YCuHf$_2$N$_4$ (space group Cmcm); WC; heat of formation -1.70 eV atom⁻¹
WRu$_6$Al$_5$ (space group Cmmm); HSEsol; theoretical bandgap 0.00 eV
C$_4$F$_6$ (space group R$\bar{3}$m), +2% biaxial strain in the (0001) plane; HSE06+D3; lattice constant a 7.907 Å; c 8.017 Å; density ρ 1.859 g/cc; avg. NN distance r$_{NN}$ 1.312 Å; shortest F nearest-neighbour distance 1.342 Å; longest center-to-vertex distance in the F coordination polyhedron 1.342 Å
ordered Si$_{2.5}$Sn$_{1.5}$C (space group Cm), at 5 GPa; r2SCAN meta-GGA; mean atomic volume 17.8 Å³ per atom
In3Ga2AlP6 (space group Pm), +4.5% shear strain between [010] and [100]; r2SCAN meta-GGA; reciprocal of the direction-averaged inverse hole effective mass 0.253 m₀; E$_{strain}$ 8.155 meV atom⁻¹; shear stress τ 2.536 GPa
Mo$_2$VTe$_6$ (space group C2/m); HSE06 hybrid DFT; theoretical bandgap 0.00 eV
H$_8$TiP$_2$F$_6$ (space group P$\bar{3}$m1); SevenNet-l3i5+D3(BJ) (machine-learned potential); lowest zone-center optical phonon frequency (negative if imaginary) 39.74 1/cm
ordered Hf$_{0.5}$Ti$_{0.5}$SiC$_2$ (space group P3m1); PET-OMat-S (machine-learned potential); heat of formation -0.11 eV atom⁻¹
CoAlNO (space group Pmc21); TASK (remark: not the ground state); maximum site-projected spin moment 2.622 Bohr magnetons
In$_4$BiS$_3$ (space group I4/mmm); r2SCAN meta-GGA; mean atomic volume 24.6 Å³ per atom
In$_2$PbFeCl$_6$ (space group R$\bar{3}$); MACE-MPA-0 (machine-learned potential); lowest zone-center optical phonon frequency (negative if imaginary) 38.00 1/cm
antiperovskite Ba$_3$SnO (space group Pm$\bar{3}$m), +3% uniaxial strain along [001]; LAK; theoretical bandgap 0.00 eV
MgZr2Pt4Zn (space group R-3m); optB88-vdW (remark: doubtful: it includes the strain energy of another functional's geometry); heat of formation -0.98 eV atom⁻¹
Fe2Ni (space group P-3m1), -3% biaxial strain in the (11-20) plane; r2SCAN meta-GGA; magnetic moment 2.01 μ_B/atom
Y2Cu2In (space group P4/mbm), +0.8% uniaxial strain along [110]; r2SCAN meta-GGA; mean atomic volume 21.2 Å³ per atom
Sb4Se3 (space group R-3m), +1.5% biaxial strain in the (0001) plane; r2SCAN+D3(BJ); mean atomic volume 28.5 Å³ per atom